Computed values

Task: estimate the DFT-PBEsol result for MoPt5Cu4 in P4/mmm (+2% biaxial strain in the (001) plane).
Answer: near-Fermi-level density of states (DOS, window half-width ≈ 0.2 eV) 0.785 states/eV per atom, strain energy Es 6.509 meV/atom and average in-plane normal stress (+ tensile, − compressive) 3.291 GPa

Task: estimate the r2SCAN+rVV10 result for NbPtS6Sn in P3m1 (at 1 GPa).
Answer: near-Fermi-level density of states (DOS, window half-width ≈ 0.2 eV) 0.256 states/eV per atom

Q: What does HSE12s give for Ga2LaZn4 in Cmmm (at 5 GPa)?
A: The near-Fermi-level density of states (DOS, window half-width ≈ 0.2 eV) is 0.271 states/eV per atom.

Q: What does DFT-PBEsol give for AlCdCu4 in C2/m?
A: The near-Fermi-level density of states (DOS, window half-width ≈ 0.2 eV) is 0.264 states/eV per atom.

Q: What does DFT-HSE06 give for Co4FeTa in F-43m?
A: The near-Fermi-level density of states (DOS, window half-width ≈ 0.2 eV) is 0.323 states/eV per atom, the degree of spin polarisation around EF is 0.23 % and the largest on-site spin moment is 3.265 μB.

Task: estimate the BLYP result for Pt5SbSn in P4/mmm (at 12 GPa).
Answer: near-Fermi-level density of states (DOS, window half-width ≈ 0.2 eV) 0.403 states/eV per atom

Task: estimate the rev-vdW-DF2 result for Ba2Bi5In in I4mm (-3.6% uniaxial strain along [110]).
Answer: near-Fermi-level density of states (DOS, window half-width ≈ 0.2 eV) 0.552 states/eV per atom

Task: estimate the DFT (LDA) result for PdPt2SbTe in P21/m (remark: doubtful: the cells may differ in a second way, such as a distortion that only some of them made, so their differences needn't come from the stated change).
Answer: near-Fermi-level density of states (DOS, window half-width ≈ 0.2 eV) 0.490 states/eV per atom

Task: estimate the rSCAN result for Nb3W3Ga2 in R32.
Answer: near-Fermi-level density of states (DOS, window half-width ≈ 0.2 eV) 0.972 states/eV per atom

Q: What does DFT (LDA) give for Mg5Zn3 in Cmmm?
A: The near-Fermi-level density of states (DOS, window half-width ≈ 0.2 eV) is 0.337 states/eV per atom.

Task: estimate the OFR2 result for LaAu5 in F-43m.
Answer: near-Fermi-level density of states (DOS, window half-width ≈ 0.2 eV) 0.519 states/eV per atom

Q: What does MS-B86bl give for rutile-type O2Ru (+1% biaxial strain in the (110) plane, other dimensions held)?
A: The near-Fermi-level density of states (DOS, window half-width ≈ 0.2 eV) is 0.498 states/eV per atom, the strain energy Es is 4.081 meV/atom and the average in-plane normal stress (+ tensile, − compressive) is 6.726 GPa.